According to rev-vdW-DF2, an ordered monolayer of the alcohol C10H5F17O (R-OH → RO* + H*, R = 1H,1H,2H,2H-perfluorodecyl, H* on a surface anion) on hexagonal La₂O₃, clean (0001) surface (remark: not checked against measurements; a small difference, which magnifies errors; at one density or more, includes a rearrangement of the surface) has an incremental reaction energy per added molecule (2.49 → 2.99 nm⁻², negative if exothermic) of -2.6 eV and an incremental reaction energy per added molecule (2.99 → 3.74 nm⁻², negative if exothermic) of -1.8 eV.
According to G0W0@ωB97X-D3(BJ)//ωB97X-D3(BJ), gaseous SiF2(OSiH3) (name: difluoro(siloxo)silicon) (remark: not checked against measurements) has an IE of occupied level 7, numbered from the top with degenerate levels merged of 16.1 eV, an IE of occupied level 8, numbered from the top with degenerate levels merged of 16.2 eV, an IE of occupied level 9, numbered from the top with degenerate levels merged of 16.7 eV, an IE of occupied level 10, numbered from the top with degenerate levels merged of 17.0 eV, an IE of occupied level 11, numbered from the top with degenerate levels merged of 17.0 eV and an IE of occupied level 12, numbered from the top with degenerate levels merged of 17.8 eV.
According to PBE0-D3(BJ) on r²SCAN+rVV10 geometries, the reaction Si-O + CH3OH → Si-OCH3 + H-O of one molecule with one Si-O bond in phosphosilicate glass with one P to eight Si (modelled as Si32P4O74) (at one 1.63 Å bond picked for a low transition state and for a low product, with the attacked Si bonded to 4 O, and the leaving O to 2 Si at an angle of 126° to the bond) (remark: barely checked against measurements; the glass is a bond-switching model; probably about 0.2 eV too low, to judge by coupled cluster on molecules) has an energy of the transition state with respect to the separated reactants (free molecule and glass) of 0.30 eV and a reaction barrier measured from the molecule's most stable state beside the bond of 0.72 eV.
According to binary-encounter-Bethe (BEB) theory on G0W0 levels//ωB97X-D3(BJ), gaseous CrF2 (name: chromium difluoride) (remark: not checked against measurements) has an ionization rate constant Kiz for Maxwellian electrons at Te = 2 eV of 7.4e-17 m³/s, an ionization rate constant Kiz for Maxwellian electrons at Te = 3 eV of 7.3e-16 m³/s, an ionization rate constant Kiz for Maxwellian electrons at Te = 5 eV of 5.6e-15 m³/s and an ionization rate constant Kiz for Maxwellian electrons at Te = 10 eV of 3.4e-14 m³/s.
At the HSE06 level, N on O's site next to Sc on Hf's site in HfZrO4 in Pc (an ordered alloy, in its lowest form at each charge) (remark: the supercell may bias an open shell's anisotropy; its two charges lie on unlike sites or axes; not checked against measurements) shows an ε(+2/+1) − E_VBM at ΔV/V = -1.5% (hydrostatic) of 2.034 eV, an ε(+2/+1) − E_VBM at ΔV/V = +1.5% (hydrostatic) of 2.008 eV, a (+2/+1) charge transition level above the VBM at -2% biaxial strain in the (001) plane of 1.930 eV, a (+2/+1) charge transition level above the VBM at -1% strain under uniaxial stress along [100] of 1.989 eV and a (+2/+1) charge transition level above the VBM at +1% strain under uniaxial stress along [100] of 2.046 eV.
At the PBEsol ΔSCF on r²SCAN+rVV10 geometries level, a surface Co atom (bonded to H and 9 Co, and to C of the adsorbate; level with the adsorbate-free surface's top heavy atom; one of 2 alike) beside intact adsorbed (benzene)(1,3-cyclohexadiene)ruthenium on bare Co(0001) (coverage 1.19 per nm²) (remark: its lab check passed, but had no case like this; partly dissociated, with a bond stretched by over 18%; its calibration, in a metal, may not carry over; about the mean of a spin-split line) shows a Co 2p3/2 core-level binding energy (CLBE, Fermi-level reference, aligned to one measured peak) of 778.24 eV.
According to HSE06, missing O atom with S added, near the boundary of amorphous SiO₂ on amorphous InGaZnO₄ (at a depth of 6.4 Å in amorphous InGaZnO₄ from interface 1) (remark: one site in one model; a metastable level; the glass itself may hold the carrier; includes a wider rearrangement of the stack; an unsure charge correction; this method missed its lab check) has a +5/+4 trap level above the valence band edge of amorphous InGaZnO₄ of 0.45 eV.
At the transition-state theory on HSE06-D3(BJ)//r²SCAN+rVV10 with a ωB97M-V cluster correction level, the reaction SbH3(g) → SbH2* + H* (dissociative adsorption; SbH2 goes to the Sn atom and H to the Ge atom) at the two atoms of one dimer (bare Ge and bare Sn) on H/Ge(001)-(2×1), H-covered everywhere but the reaction site (2.56 nm² slab cell) (remark: r2SCAN+rVV10 missed its lab check on barriers; one fragment hasn't reached its own site) shows a lg(r/s⁻¹) per free surface site, gas → TS, 1 Torr, 300 °C of 3.8, a lg(r/s⁻¹) per free surface site, gas → TS, 1 Torr, 400 °C of 3.6, a lg(r/s⁻¹) per free surface site, gas → TS, 1 Torr, 500 °C of 3.5, a log10[k(300 °C)/s⁻¹], starting from the adsorbed state of 6.8, a log10[k(400 °C)/s⁻¹], starting from the adsorbed state of 7.6 and a log10[k(500 °C)/s⁻¹], starting from the adsorbed state of 8.2.
According to PBE0-D3(BJ)/SMD//B3LYP-D4, Si-O bond cleavage in Si(C(CH₃)₃)(OH)₂-OSiH₃ by H₃PO₄ in aqueous solution (low-k film or silane monolayer cluster model) (3 additional explicit H₂O, etchant at 1 mol L⁻¹, associative reaction path) (remark: this method missed its lab check) has a free energy of the product complex with respect to the isolated reactants at 25 °C of 16.9 kJ/mol.
At the harmonic transition-state theory on rev-vdW-DF2 level, the reaction NiCp(NO)* → Ni(NO)* + (Cp)* on Ni/Si-terminated NiSi(111) precovered with 5.2 Cl per nm² (simulation cell of 1.16 nm² in the surface plane) (remark: this method missed its lab check on clean surfaces' barriers; the layer rearranges into a higher form than its reference, and a lower one may exist; the saddle has no imaginary mode on a rigid slab; the surface itself rearranges; the search may have missed a lower arrangement of the layer; a lower path may have been missed; DFT didn't follow the whole path; may be too fast, as any rise to the separated fragments isn't counted) shows a log10 of the forward rate constant in s⁻¹ at 200 °C of -8.7, a log10 of the forward rate constant in s⁻¹ at 300 °C of -5.0 and a log10 of the forward rate constant in s⁻¹ at 400 °C of -2.4.
At the harmonic transition-state theory on r²SCAN+rVV10//rev-vdW-DF2 level, the reaction Al(dmap)I2* → Al(dmap)I* + I* on Al/Cu-terminated η2-CuAl(001) (axes b < c < a) (dmap: 1-dimethylamino-2-propoxide) (remark: the same calculation in rev-vdW-DF2 missed its lab check on barriers) shows a log10 of the forward rate constant in s⁻¹ at 200 °C of 8.3, a log10 of the forward rate constant in s⁻¹ at 300 °C of 9.1, a log10 of the forward rate constant in s⁻¹ at 400 °C of 9.6, a 300 °C reverse rate constant per site at unit coverages, log10(k/s⁻¹) of 7.8 and a log10 of the reactive sticking coefficient at 300 °C of 0.0.
At the HSE06 + one-dimensional multiphonon theory level, the point defect N_S in zinc-blende ZnS in F-43m (spin-polarized, total moment 1 μB at charge state 0 and 0 μB at charge state -1) (remark: one vibration describes it poorly; other routes probably dominate; such values missed their lab check badly, and real capture can be far faster) shows an electron capture cross-section σn at 300 K via direct multiphonon emission, defect charge q = 0 before capture of 3e-24 cm², an electron capture cross-section σn at 450 K via direct multiphonon emission, defect charge q = 0 before capture of 2.3e-22 cm² and an electron capture coefficient Cn at 300 K by direct multiphonon capture, initial charge state 0 of 7.8e-17 cm³/s.
According to HSE06 on r²SCAN geometries, an H atom (of a hydroxyl; nearest O at 0.979 and 1.91 Å; its O has Ga at 2.05 Å (which has 6 O), Ga at 2.12 Å (5 O), Ga at 2.19 Å (5 O)) at interstitial H (charge +1; as a hydroxyl; nearest metals Ga at 2.5 Å, Ga at 2.5 Å, Ga at 2.6 Å, Ga at 2.8 Å and Ga at 2.8 Å) in amorphous form of Ga₂O₃ (remark: such values missed their lab check, which had only other elements; a learned potential made the glass) has a quadrupolar coupling C_Q(²H) of 0.254 MHz and an EFG asymmetry parameter η of 0.03.
According to HSE06, the Mg_Al–Ti_Al complex in aluminum nitride (charge -1, spin 1/2, about Cs symmetry, nucleus: Ti with 4 N at 1.90 to 2.09 Å, part of the defect and with the most spin) (remark: transition-metal guests' couplings missed their lab check; much of the isotropic part may be the PAW potential's error; the orbital term is left out, and may be large) has a ⁴⁷Ti hyperfine matrix eigenvalue with the smallest absolute value of 22.3 MHz, an intermediate-magnitude principal value of the ⁴⁷Ti hyperfine tensor of 23.0 MHz, a principal titanium-47 hyperfine parameter of greatest magnitude of 70.6 MHz and a core correction A1c to the isotropic ⁴⁷Ti HFCC of 55.2 MHz.
At the rev-vdW-DF2//r²SCAN+rVV10 level, the reaction HF(g) → HF(surface, split or whole) on HF-adsorbed fluorinated w-ZnO(10-10) (rearranged, with surface F, 0.7 HF/nm²) (lateral cell area of 1.34 nm²) (remark: not checked against measurements; a rebuilt layer, which a real surface needn't reach) shows a mean ΔE_rxn from zero up to this coverage of -0.62 eV.
At the r²SCAN level, an O atom (bonded to 3 In and 1 Zn; 3.61 Å from the defect) at an O vacancy holding two H (charge 0; as two H on metals; the missing O was bonded to 1 In and 2 Zn; nearest metals Zn at 2.0 Å, In at 2.1 Å, Zn at 2.3 Å, In at 3.4 Å and In at 3.4 Å) in a-InZnO (In:Zn = 2:1) (remark: not checked against measurements; a learned potential made the glass; with the core hole its sign may differ) shows an O 1s binding energy shift without final-state effects, relative to the O average in the defect-free film of 0.33 eV and an initial-state oxygen 1s core-electron binding energy minus that of the same atom without the defect of -0.06 eV.